First-principles data

1. a free-standing (100) film of 8 cation layers cut from tetragonal (P42/nmc) HfO2, indexed on a 3.6 × 3.6 × 5.2 Å cell, with 3 × (O added as a peroxide) on each face per 37 Å² cell: LDA on r2SCAN+rVV10 geometries (remark: not checked against measurements) bulk energy of the parent phase with respect to monoclinic P21/c bulk 114.6 meV per cation